Calculated properties

According to r2SCAN, a Ga atom (bonded to 4 O; 3.32 Å from the defect) at an O vacancy holding one H (charge +1; as H on metal; the missing O was bonded to 2 Ga and 1 Zn; nearest metals Ga at 1.8 Å, Ga at 2.7 Å, Zn at 3.0 Å, Zn at 3.5 Å and Ga at 3.6 Å) in amorphous gallium zinc oxide with an atomic Ga:Zn ratio of 1:1 (remark: not checked against measurements; a learned potential made the glass; without the cell's charged background, about 0.2 eV higher per unit of positive charge; with the core hole its sign may differ) has an initial-state contribution to the Ga 1s binding energy shift from the average over Ga atoms in the defect-free film of 0.10 eV and a change in the atom's initial-state Ga 1s binding energy on introducing the defect of -0.27 eV.
At the r2SCAN level, a Ga atom (bonded to 3 O and 1 H; to 4 O without the defect; 1.56 Å from the defect) at an O vacancy with one H 2.9 Å away (charge -1; as H on metal; the missing O was bonded to 1 In and 2 Ga; the metals nearest to the vacant site are Ga at 1.4 Å, Ga at 1.6 Å, In at 2.2 Å, Ga at 2.8 Å and Ga at 3.5 Å) in amorphous In-Ga-Zn-O (In:Ga:Zn = 2:3:1) (remark: not checked against measurements; a learned potential made the glass; metals trap two of the electrons, and in HSE06 such forms are almost never as stable as charge +1; without the cell's charged background, about 0.2 eV higher per unit of positive charge; with the core hole its sign may differ) shows an initial-state contribution to the Ga 1s binding energy shift from the average over Ga atoms in the defect-free film of 0.11 eV and a change in the atom's initial-state Ga 1s binding energy on introducing the defect of 0.13 eV.
At the r2SCAN level, a Ga atom (bonded to 5 O; 3.16 Å from the defect) at an O vacancy holding one H (charge -1; as H on metal; the missing O was bonded to 3 Ga; nearest metals Ga at 1.6 Å, Ga at 1.7 Å, Ga at 2.1 Å, Ga at 3.2 Å and Ga at 3.6 Å) in amorphous Ga-Zn oxide (Ga:Zn = 5:1) (remark: not checked against measurements; a learned potential made the glass; metals trap two of the electrons; without the cell's charged background, about 0.2 eV higher per unit of positive charge; with the core hole its sign may differ) shows an initial-state contribution to the Ga 1s binding energy shift from the average over Ga atoms in the defect-free film of 0.34 eV and a change in the atom's initial-state Ga 1s binding energy on introducing the defect of 0.11 eV.
According to r2SCAN, a Ga atom (bonded to 4 O; 2.68 Å from the defect) at interstitial H (charge +1; as a hydroxyl; nearest metals Ga at 2.5 Å, Ga at 2.5 Å, Ga at 2.7 Å, Ga at 2.9 Å and Ga at 3.1 Å) in amorphous form of Ga$_{2}$O$_{3}$ (remark: not checked against measurements; a learned potential made the glass; without the cell's charged background, about 0.2 eV higher per unit of positive charge; with the core hole its sign may differ) has an initial-state contribution to the Ga 1s binding energy shift from the average over Ga atoms in the defect-free film of -0.05 eV and a change in the atom's initial-state Ga 1s binding energy on introducing the defect of 0.12 eV.